Simulation summary

When the reaction Si-H + HCl → Si-Cl + H2 of one molecule with one Si-H bond in hydrogenated amorphous silicon carbon nitride (SiCN:H) with 39 at.% H (model composition Si$_{36}$N$_{22}$C$_{28}$H$_{54}$) (at one 1.49 Å bond picked for a low transition state, with the attacked Si bonded to 1 H, 1 N and 2 C, and the leaving H to 1 Si) is calculated with r2SCAN+rVV10 (remark: barely checked against measurements; the glass is a bond-switching model; probably about 0.2 eV too low, to judge by coupled cluster on molecules), the transition-state energy (relative to the free gas and the empty glass) is 0.72 eV and the activation barrier (from the molecule's lowest state beside the bond) is 1.11 eV.
When the polar Pca2₁ phase of ZrO$_2$ with 3.12 cat.% Ga and 3.12 cat.% Ta (stress-free, one quasi-random Zr30GaTaO64 cell, single domain, axis 1 the long one and 3 along the polarization as counted from fluorite) is calculated with r2SCAN+rVV10, the clamped-ion piezoelectric constant e33 is 0.65 C/m², the internal-strain part of the piezoelectric constant e33 is -2.44 C/m² and the clamped-ion elastic constant C33 is 429 GPa.
When the dissociation step *Al(CH$_3$)$_2$Cl → *Al(CH$_3$)Cl + *CH$_3$ on the (110) facet of CoAl terminated by both Al and Co is calculated with harmonic transition-state theory on r2SCAN+rVV10//rev-vdW-DF2 (remark: the same calculation in rev-vdW-DF2 missed its lab check on barriers; it probably has a faster way to split; the slab's lower magnetic state isn't used), the log10 of the forward rate constant in s⁻¹ (200 °C) is 11.2, the log10 of the forward rate constant in s⁻¹ (300 °C) is 11.3, the log10 of the forward rate constant in s⁻¹ (400 °C) is 11.4, the log10 of the backward rate constant in s⁻¹ (300 °C, per site at unit coverages) is 3.9 and the log10 of the reaction probability per collision from the gas (300 °C) is 0.0.
We ran ωB97M-V/SMD//B3LYP-D4 on the intermediate in the aqueous oxidation of the Si-Si bond of SiH(OSiH3)(SiH3)-SiH3 (a cluster model of silicon's native oxide) by HO2⁻ (3 further explicit waters, etchant at 1 mol/L, multistep oxidation; at this point: adduct) and found that its Si-Si Wiberg bond order (bond to the leaving group) is 0.94, its intrinsic atomic orbital charge on the central Si is 0.71 e and its intrinsic atomic orbital charge on the leaving Si is 0.31 e.
We ran r²SCAN on oxygen vacancy with incorporated nitrogen near the interface between amorphous HfO$_2$ and the amorphous In$_2$O$_3$ beneath it (6.5 Å into the amorphous In2O3 from interface 1) (remark: one site in one model; a lower structure may be missing; includes a wider rearrangement of the stack; not checked against measurements) and found that its passivation reaction energy (negative if exothermic) exchanging atoms with N2 molecules (Fermi level at mid-gap of amorphous In2O3) is -1.15 eV and its passivation reaction energy (negative if exothermic) from NH3, releasing 3/2 H2 (Fermi level at mid-gap of amorphous In2O3) is -0.16 eV.
We ran transition-state theory with Eckart tunneling on ωB97M-V//ωB97X-D3(BJ) on the gas-phase abstraction Rh(EtCp)(chd) + H → Rh(cyclo[C(CH2CH2)CHCHCHCH])(chd) + H2 (chd: 1,3-cyclohexadiene) (remark: not checked against measurements; the pair may be trapped as a complex) and found that its log10 of the reaction probability per collision (100 °C, high-pressure limit) is -7.6, its log10 of the reaction probability per collision (200 °C, high-pressure limit) is -6.6, its log10 of the reaction probability per collision (300 °C, high-pressure limit) is -5.9 and its log10 of the reaction probability per collision (400 °C, high-pressure limit) is -5.3.
When a single Ir adatom on Ir(111) with C preadsorbed at 3.9 × 10¹⁴ atoms/cm² (1.03 nm² cell) is calculated with r2SCAN+rVV10//rev-vdW-DF2 (remark: the same calculation in rev-vdW-DF2 missed its lab check on clean surfaces; the search may have missed a lower arrangement of the layer), the formation energy (against Ir(s)) is 1.82 eV and the change in adsorption energy from the clean surface (positive if weaker) is -0.12 eV.
We ran scalar-relativistic Hartree-Fock on an isolated neutral Cd–Bi atom pair (lowest electronic state found, head-on collision, by centre-of-mass energy) (remark: not checked against measurements; lacks spin-orbit coupling, which matters here) and found that its distance of closest approach (at 1 eV) is 2.527 Å, its distance of closest approach (at 3 eV) is 2.238 Å, its distance of closest approach (at 10 eV) is 1.892 Å, its distance of closest approach (at 30 eV) is 1.595 Å and its distance of closest approach (at 100 eV) is 1.297 Å.
We ran r2SCAN+rVV10 on a C atom (bonded to 2 H, C and As; one of 3 alike) of gaseous triethylarsine (AsEt3) (isolated molecule) and found that its bond length C-H is 1.09 Å, its bond length C-C is 1.52 Å and its bond length C-As is 1.98 Å.
When the aqueous cleavage of the Si-N bond of SiCl(OH)2-NHSiH3 (a cluster model of nitride with leftover Cl) by F⁻ (3 further explicit waters, etchant at 1 mol/L, associative path) is calculated with DLPNO-CCSD(T)/CBS//B3LYP-D4 plus ωB97M-V/SMD solvation (remark: this method missed its lab check; a lower path may exist; ωB97M-V's Si-N barriers are far below those from measured etch rates), the Gibbs energy barrier at 25 °C (largest rise from the reactants or any minimum reached first) is 88.4 kJ/mol and the log10 of the Eyring rate per bond in s⁻¹ (25 °C, 1 mol/L of etchant) is -2.7.
We ran r2SCAN+rVV10 on the reaction [C6H6N]* + Hf(OtBu)4 → OtBu* + [C6H6N]Hf(OtBu)3 (Hf(OtBu)4 = tetrakis(tert-butoxo)hafnium) at a full inhibitor layer of aniline (bound by aniline → C6H6N* + ½ H2; 5.4 per nm²) on bare (111) face of copper (1.48 nm² cell) (remark: a surface atom is drawn up, over an unknown barrier; an inhibitor lifts off the surface, over an unknown barrier; an unconfirmed saddle) and found that its Bader charge of the reacting Cu atom at the transition state is 0.67 e, its Bader charge of the reacting N atom at the transition state is -1.30 e, its Bader charge of the reacting Hf atom at the transition state is 2.56 e and its Bader charge of the reacting O atom at the transition state is -1.19 e.
When the gas-phase ligand exchange SiCl4 + SiH2Cl2 → SiHCl3 + SiHCl3 is calculated with transition-state theory with Eckart tunneling on PW6B95-D3(BJ)//ωB97X-D3(BJ) (remark: not checked against measurements), the log10 of the rate constant in cm³ molecule⁻¹ s⁻¹ (100 °C, high-pressure limit) is -38.9, the log10 of the rate constant in cm³ molecule⁻¹ s⁻¹ (200 °C, high-pressure limit) is -33.8, the log10 of the rate constant in cm³ molecule⁻¹ s⁻¹ (300 °C, high-pressure limit) is -30.5 and the log10 of the rate constant in cm³ molecule⁻¹ s⁻¹ (400 °C, high-pressure limit) is -28.1.
We ran B2GP-PLYP-D3(BJ)//ωB97X-D3(BJ) on F⁻ production by DEA to gas-phase MgF(NH$_2$) with Mg(NH$_2$) as the neutral fragment (remark: not checked against measurements) and found that its thermochemical threshold energy at 0 K is 2.68 eV.
We ran PBE0-D3(BJ)//ωB97X-D3(BJ) on the gas-phase dissociative electron attachment e⁻ + Ta(NEt)H3 → TaH3⁻ + NEt (remark: not checked against measurements) and found that its thermochemical threshold energy at 0 K is 5.47 eV.
When layer of Cl adatoms on the Si-terminated (10-12) surface of TaSi$_2$ (1.53 nm² cell) is calculated with rev-vdW-DF2 (remark: the surface itself rearranges; may be far too high, as forms that rebuild the surface were set aside), the work function (10.5 per nm²) is 5.49 eV and the mean Bader charge per adsorbate (10.5 per nm²) is -0.67 e.
When hexafluorobutadiene adsorbed on hydroxylated monoclinic HfO2(-111), with 2.3 terminal OH, 2.3 bridging OH and 2.3 H2O per nm² (coverage 0.76 per nm², intact) is calculated with ωB97M-V//r2SCAN+rVV10 (remark: not checked against measurements; at best metastable, as a reacted form is lower in r2SCAN+rVV10), the adsorption energy (negative if bound) is -0.73 eV.
We ran r2SCAN+rVV10 on wurtzite AlN with 25% B on the cation sublattice, the B atoms occupying only every other basal plane (stress-free, Al36B12N48 cell, uniform polarization reversal through the layered hexagonal structure) and found that its spontaneous polarization (half the charge switched along c) is 150.5 μC/cm², its mean travel of the anions relative to the cations is 1.176 Å and its effective charge of an anion over its travel is -2.98 e.
When [Ni(C$_2$H$_3$O$_2$)(H$_2$O)$_5$]+ in water (octahedral, triplet, ligand bound by 1 carboxyl O; ligand, in any protonation state: acetate) is calculated with B3LYP-D4/C-PCM with 12 explicit outer waters, the mean bond length from Ni to the ligand's carboxyl O is 2.090 Å, the mean bond length from Ni to water is 2.098 Å, the number of hydrogen bonds donated to the outer waters is 9 and the number of hydrogen bonds accepted from the outer waters is 6.
When B_1 on clean TiN(100) is calculated with transition-state theory on r2SCAN+rVV10 (remark: this method missed its lab check on barriers), the rate per path of hopping in the easiest direction (25 °C) is 7.9e-10 s⁻¹, the rate per path of hopping in the easiest direction (100 °C) is 1.9e-05 s⁻¹, the rate per path of hopping in the easiest direction (250 °C) is 2.0 s⁻¹ and the rate per path of hopping in the easiest direction (400 °C) is 1200 s⁻¹.
We ran optB88-vdW//rev-vdW-DF2 on cyclo[C(C(C)(CH$_3$))CHCHC(C)CHCH]* + O* → cyclo[C(C(C)(CH$_3$))CHCC(C)CHCH]* + OH* on Ru(10-11) (remark: not checked against measurements) and found that its reaction energy (each species adsorbed separately) is 0.67 eV.
When the gas-phase dissociative electron attachment e⁻ + SnH2(OH) → SnH2 + OH⁻ is calculated with ωB97M-V//ωB97X-D3(BJ) (remark: not checked against measurements), the thermochemical threshold energy at 0 K is 1.02 eV.
When an I atom (in HfI4; bonded to Hf; one of 3 alike) of reacted HfI4 (inserted into a surface Si-O bond) on SiO$_2$ (amorphous, dried, strained and exposed Si, free OH: 1.4/nm²) (coverage 0.69 per nm²) is calculated with r2SCAN ΔSCF on r2SCAN+rVV10 geometries (remark: not checked against measurements; one small patch, and a learned potential made the glass; the surface is metastable, as it has a lower form; other products may be lower), the core-level I 3d5/2 binding-energy shift (relative to I bonded to Hf in gaseous HfI4) is -1.00 eV, the initial-state part of the I 3d5/2 shift (relative to I bonded to Hf in gaseous HfI4) is -0.43 eV and the final-state (screening) part of the I 3d5/2 shift (relative to I bonded to Hf in gaseous HfI4) is -0.57 eV.
When the gas-phase dissociative electron attachment e⁻ + AlH2(SMe) → AlH2⁻ + SMe is calculated with B2GP-PLYP-D3(BJ)//ωB97X-D3(BJ) (remark: not checked against measurements), the thermochemical threshold energy at 0 K is 2.92 eV.
When the gas-phase dissociative electron attachment e⁻ + ZnMe(NCO) → ZnMe + NCO⁻ is calculated with CCSD(T)//ωB97X-D3(BJ) (remark: not checked against measurements), the thermochemical threshold energy at 0 K is 1.19 eV.